First-principles data

r²SCAN+rVV10 run on MgIn2GeN4 [I-42m, #121] finished: mass density = 5.88 g/cm^3, E_hull (compound itself excluded from the hull) = 39 meV per atom, crystal binding energy relative to isolated atoms = 4.23 eV atom⁻¹
Boltzmann equation in r²SCAN+rVV10 run on BeSnSb2 [I-42d] finished: off-diagonal share of the lattice thermal conductivity at 300 K from r2SCAN Boltzmann transport = 0.40 %, κL,max/κL,min at 300 K (r2SCAN, BTE) = 1.14, κ_lat along the lowest-conductivity axis (T = 300 K, BTE, r²SCAN) = 18.41 W/(m K), mean phonon Γ/ω at 300 K (r2SCAN BTE) = 0.45 %, r²SCAN+rVV10 κl,avg at T = 300 K = 20.2 W/(m K)